r2SCAN+rVV10 run on HgSe4 [P3121] finished: bulk modulus = 23 GPa
HSE06+D3 run on Ga2Se5 [I4/m] finished: magnetic moment per atom = 0.00 Bohr magnetons per atom
the Bethe-Salpeter equation for an X-ray absorption spectrum (on r2SCAN's bands) run on AlMgNOF6 [Ima2] finished: σ_abs at the first O K-edge XAS peak (BSE) = 6.46 Mb
HSE run on VAuS2 [P6_3/mmc] finished: theoretical minimum direct band gap = 0.34 eV
r2SCAN+rVV10 run on Sb3Se2 [C2/m], temperature: 300 finished: κL along c at 300 K (r2SCAN-BTE) = 0.63 W m-1 K-1
r²SCAN run on Sc2S3 [C2/m] finished: theoretical band gap Eg = 1.12 eV; vs experiment: Sc2S3 (Fddd): band gap 2.8 eV
HSE06 with spin-orbit coupling run on Tl4PbO3 [Cm] finished: HSE06 lowest direct band gap minus fundamental band gap, both including spin–orbit coupling = 0.00 eV
r2SCAN+rVV10 run on IrSnTe [P2_13] finished: ΔEf = -0.25 eV/atom